Simulation summary

At the r2SCAN+rVV10 level, a lone tantalum adatom on the graphene surface shows a shortest adatom–C bond length at the global-minimum site of 2.39 Å, a perpendicular height over the clean surface's highest atom, in the most favorable site of 1.88 Å, a net atomic charge from Bader analysis at the most stable site of 0.78 e and an absolute Hirshfeld spin moment of the adatom at its most stable site of 3.18 μB.